{"compound": "Si₂N₂O", "space_group": "Cmc2₁", "system": "Sb substitutional on Si (Sb_Si), lowest-energy structure taken separately for each charge", "method": "DD-r2SCAN", "remark": "not checked against measurements", "ε(+/0) − Ev [eV]": 4.11, "linear pressure coefficient of ε(+1/0) − E_VBM [meV/GPa]": 25, "∂(E_CBM − ε(+1/0))/∂P [meV/GPa]": 38}